At the LAK on r2SCAN geometries level, a Ga atom (bonded to 4 O; 3.23 Å from the defect) at interstitial H (charge -1; as H on metal; nearest metals In at 1.9 Å, In at 2.0 Å, Zn at 2.2 Å, Ga at 3.2 Å and Zn at 3.3 Å) in InGaZnO4 (amorphous, low density, 5.53 g/cm³) (remark: such values missed their lab check; a learned potential made the glass; usually not the lowest form at this charge) shows a quadrupole coupling C_Q of ⁷¹Ga of -10.3 MHz.